{"formula": "Al at the symmetric (11-21)[1-100] tilt GB in Ru (hcp)", "case": "sitting substitutionally on Ru positions, solute excess counted as 4.77 solute atoms per nm²", "xc": "r²SCAN + Landauer transport", "remark": "this method missed its lab check on pure metals' clean boundaries; the solute changed the boundary's structure; may not be converged", "change in specific resistance relative to the clean grain boundary [fΩ m²]": 0.262, "area-normalized resistance [fΩ m²]": 0.658, "average probability of electron reflection [%]": 50.8, "area-normalised Landauer conductance, G/A [×10¹⁵ S/m²]": 0.7726}
{"formula": "the gas-phase ion-pair formation e⁻ + GaMeEt → GaMe⁺ + C2H5⁻ + e⁻", "xc": "r²SCAN-D4//ωB97X-D3(BJ)", "remark": "not checked against measurements", "thermodynamic threshold (T = 0 K) [eV]": 9.36}
{"formula": "amorphous In-Ga-Zn oxide (In:Ga:Zn = 2:3:1)", "case": "Ga atom (bonded to 5 O; 2.40 Å from the defect) at an O vacancy holding two H (charge +2; as one H on metal and a hydroxyl; the missing O was bonded to 1 In and 2 Ga; nearest metals Ga at 2.0 Å, In at 2.0 Å, Ga at 2.5 Å, Zn at 3.5 Å and Ga at 3.5 Å)", "xc": "r²SCAN", "remark": "not checked against measurements; a learned potential made the glass; without the cell's charged background, about 0.2 eV higher per unit of positive charge; with the core hole its sign may differ", "Ga 1s binding energy shift without final-state effects, relative to the Ga average in the defect-free film [eV]": 0.14, "defect-induced initial-state shift in the Ga 1s binding energy of the same atom [eV]": 0.20}
{"formula": "bare (110) face of tungsten", "case": "reaction SiH2(NEt2)2 → SiH(NEt2)2* + H* (SiH2(NEt2)2 = bis(diethylamino)silane), simulation cell cross-section 1.13 nm²", "xc": "RPBE//r²SCAN+rVV10", "remark": "r2SCAN+rVV10 missed its lab check on barriers", "ΔE_TS (vs. separated reactants) [eV]": -1.32}